Simulation summary

We ran r²SCAN on monoclinic Cu3Au4Ga2 in C2/m, monoclinic and found that its DOS at E_F with SOC is 0.29 per eV per atom. When tetragonal Ti2Mn2RhIrAl2 in P-4m2, tetragonal is calculated with r²SCAN, the DOS at E_F with SOC is 0.27 per eV per atom and the cohesion energy calculated with SO coupling is 5.03 eV/atom. We ran r²SCAN on triclinic NbVAu in P-1, triclinic and found that its DOS at E_F with SOC is 0.76 per eV per atom. When orthorhombic Ca2Au3Ga in Pmm2, orthorhombic is calculated with r²SCAN, the DOS at E_F with SOC is 0.48 per eV per atom.